First-principles data

Task: estimate the r²SCAN+rVV10 result for a gain peak (mostly the C-O stretch of CO bonded to Mo; the lower in wavenumber of 2 such) in the infrared difference spectrum (after less before, reacting groups only, field normal to the surface, 20 cm-1 line width) of the step Mo(CO)6 → Mo(CO)5* + CO on β-Si3N4(0001) with 6.0 NH2 and 6.0 NH per nm² (1.5 nm² cell) (remark: such values missed their lab check in r2SCAN+rVV10; the product may have lower forms).
Answer: vibrational frequency in the harmonic approximation 2015 1/cm

Q: What does r²SCAN+rVV10 give for the band of the Si-Si stretch of SiH2 bonded to Si (one mode per cell) at the reacting site after the step Si2H6(g) → Si2H5* + H* (at the two atoms of one dimer (bare Si and bare Si)) on clean (2 × 1) Si(001) surface (A_cell = 2.4 nm²) (remark: the product may have lower forms)?
A: The vibrational frequency in the harmonic approximation is 407 1/cm.

Task: estimate the HSE06 at r²SCAN's lattice result for the (C_O–In_Hf) defect complex in monoclinic HfO₂ in P2₁/c, No. 14 (charge +3, at a 3-fold site of O, C1 symmetry, local vibrational mode: the highest of 3) (remark: its lab check passed, but had no case like this; the structure may be metastable in r2SCAN).
Answer: vibrational frequency in the harmonic approximation 1091 1/cm

Task: estimate the r²SCAN+rVV10 result for the band of the bend of OH bonded to Si (mixed with the motion of the slab's own bonds; Si-O stretch of OH bonded to Si; the 3rd highest in wavenumber of 3 such; one mode per cell) at the reacting site after the step Mo(CO)6 → Mo(CO)5* + CO on α-cristobalite SiO2(101) with 4.9 single silanols per nm² (1.6 nm² cell) (remark: such values missed their lab check in r2SCAN+rVV10; the product may have lower forms; less sure, as it couples to atoms that were held).
Answer: vibrational frequency in the harmonic approximation 825 1/cm and harmonic frequency ω of the deuterated analog (D for H) 733 1/cm

Q: What does PBEsol at r²SCAN's lattice give for the (C_O–Hᵢ) defect complex in sapphire (Al₂O₃) (charge +1, C1 symmetry, local vibrational mode: the 2nd highest of 3, a bend or wag of H across its bond to C)?
A: The vibrational frequency in the harmonic approximation is 1246 1/cm.

Task: estimate the PBEsol at r²SCAN's lattice result for interstitial O in wurtzite ZnO in P63mc (charge 0, C1 but nearly Cs symmetry, local vibrational mode: the highest of 4, mainly a stretch of O-O) (remark: its lab check passed, but had no case like this).
Answer: vibrational frequency in the harmonic approximation 925 1/cm

Task: estimate the r2SCAN result for Nᵢ in 4H-SiC in P6₃mc, No. 186 (4H polytype, charge -1, C1 symmetry, local vibrational mode: the highest of 2, an asymmetric C-N-Si stretch).
Answer: vibrational frequency in the harmonic approximation 1310 1/cm, harmonic wavenumber after ¹⁴N → ¹⁵N isotopic substitution at the defect N atom 1282 1/cm and harmonic frequency with ¹³C replacing one ¹²C atom 1.44 Å from the defect's N 1297 1/cm